First-principles data

| compound | space group | case | method | remark | result |
|---|---|---|---|---|---|
| Si-H bond oxidation by H2O2 in aqueous solution (Si cluster model Si(SiH3)F2-H) | - | 3 additional explicit water molecules, 1 M etchant, stepwise oxidation | ωB97M-V/SMD//B3LYP-D4 | this method missed its lab check | Gibbs energy of the reactant complex relative to the separated reactants (25 °C) 23.5 kJ/mol; Gibbs energy of the first transition state relative to the separated reactants (Si-O forms and H transfer, 25 °C) 34.3 kJ/mol; Gibbs energy of the intermediate relative to the separated reactants (adduct, 25 °C) 30.5 kJ/mol; Gibbs energy of the product complex relative to the separated reactants (25 °C) -438.2 kJ/mol |
| first intermediate in the aqueous cleavage of the Si-O bond of SiF-O at a corner of the cage Si4O6, whose other corners bear H (a cluster model of SiO2) by water | - | 3 further explicit waters, in pure water, associative path; at this point: adduct | B3LYP-D4/C-PCM | - | Si-O distance (bond to the leaving group) 1.692 Å |
| cubic iridium (Ir) | Fm-3m, no. 225 | compression ∥ [110], all other σ_ij = 0 | r2SCAN | past the first instability in r2SCAN | volume change (at 12% compressive strain) -6.0 %; volume change (at 14% compressive strain) -6.4 %; volume change (at 16% compressive strain) -6.3 %; volume change (at 17.4% compressive strain) -4.9 %; volume change (at 18% compressive strain) -3.7 %; volume change (at 18.5% compressive strain) -1.4 % |
| aqueous cleavage of the Si-N bond of Si(SiH3)(NH2)2-NHSiH3 (a cluster model of silicon-rich nitride) by acid hydrolysis with H3O⁺ | - | associative attack at 1 molar etchant, with 3 more water molecules included explicitly | PBE0-D3(BJ)/SMD//B3LYP-D4 | this method missed its lab check; in ωB97M-V/SMD it lies below a neighboring minimum, so is no barrier from that side | Gibbs energy of the second transition state relative to the separated reactants (H transfer, 25 °C) -15.2 kJ/mol; Gibbs energy of the third transition state relative to the separated reactants (H transfer, 25 °C) -6.0 kJ/mol |
| tBuCOOH adsorbed on bare θ-TaN(0001), ending in Ta | - | coverage 1.12 per nm², intact | r2SCAN+rVV10 | the surface is metastable, as it has a lower form; at best metastable, as a reacted form is lower in r2SCAN+rVV10 | deformation energy of the surface 0.15 eV; deformation energy of the adsorbate 4.39 eV; interaction energy of the deformed adsorbate and surface -7.63 eV; nonlocal dispersion term of the adsorption energy -0.61 eV |
| Al0.75Sc0.25N (wurtzite), B content 2.08% of cation sites | - | zero external stress, single Al35Sc12BN48 SQS cell, concerted ferroelectric switching via layered hexagonal geometry | r2SCAN+rVV10 | - | spontaneous polarization (half the charge switched along c) 116.5 μC/cm²; mean travel of the anions relative to the cations 1.073 Å; effective charge of an anion over its travel -3.01 e |
| the gas-phase reaction [InH2Et]2 → 2 InH2Et | - | - | PBE0-D3(BJ) | not checked against measurements | dissociation enthalpy at 298 K 106.9 kJ/mol; reaction entropy at 298 K and 1 bar 193 J/(mol K) |
| the gas-phase dissociative ionization e⁻ + WCl4(OH) → WCl4⁺ + OH + 2 e⁻ | - | - | B2GP-PLYP-D3(BJ)//ωB97X-D3(BJ) | not checked against measurements | thermochemical threshold energy at 0 K 11.58 eV |
| gas-phase electron-impact dissociative ionization WSCl4 + e⁻ → Cl⁺ + WSCl3 + 2e⁻ | - | - | r2SCAN-D4//ωB97X-D3(BJ) | not checked against measurements | thermochemical threshold energy at 0 K 16.15 eV |
| H at an interstitial site near the interface between (1-100)-oriented 4H-SiC and its SiO2 overlayer | - | 5.6 Å into the amorphous SiO2 from interface 2, bonded to 1 O at charge +1, bonded to 1 Si at charge -1, Fermi level at the VBM of 4H-SiC, against H2 molecules | r2SCAN | one site in one model; not checked against measurements | formation energy (charge +1) -0.15 eV; formation energy (charge -1) 3.24 eV |
| interstitial H in a stack with an a-SiO2 dielectric and Pt(111) top and bottom electrodes | - | 1.7 Å from the outermost atomic plane of the electrode at interface 1, 9.9×10¹³ cm⁻² | r2SCAN | one site in one model; not checked against measurements | formation energy at the electrode's Fermi level (against H2 molecules) -0.59 eV |
| gaseous BMe(NMe2) | - | name: (dimethylamido)(methyl)boron | PBE0-D3(BJ)//ωB97X-D3(BJ) | not checked against measurements; more diffuse functions might bind the anion more; the ion is at best metastable | adiabatic electron affinity -0.25 eV; anion vertical detachment energy -0.04 eV |
| gaseous MoO2(OH)⁺ | - | singlet, cation of: hydroxodioxomolybdenum | ωB97X-D3(BJ) | - | Hirshfeld charge on the Mo atom 1.39 e; Hirshfeld charge on each lone O on the central Mo -0.19 e; Hirshfeld charge on the hydroxo ligand 0.00 e |
| TaCp(CO)3 adsorbed on Si-terminated TaSi2(10-12) | - | - | optB88-vdW//rev-vdW-DF2 | the same calculation in rev-vdW-DF2 missed its lab check; the surface itself rearranges | formation energy (against Ta(s), CH4(g), H2O(g) and H2(g)) 8.43 eV |
| a-SiO2 (4.1 OH/nm²) | - | MoO2Cl2 adsorbed on a full inhibitor layer of aniline (bound by aniline + OH* → C6H6N* + H2O; 3.4 per nm²), 1.45 nm² supercell, gas pressure 10 Pa | transition-state theory on HSE06-D3(BJ)//r2SCAN+rVV10 | not checked against measurements; one patch of a glass that a learned potential made; the slab has a lower form; with estimated vibrations | log10 of the equilibrium fractional coverage by the intact molecule, ignoring reactions (400 °C) -8.2 |
| Mg-Si co-doped wurtzite AlN with 8.33% Mg and 8.33% Si on the cation sites | - | (0001) film, equibiaxial strain +1%, one SQS realization, cell contents Al40Mg4Si4N48 | r2SCAN | not checked against measurements | lattice constant a 3.144 Å; lattice constant c 4.961 Å |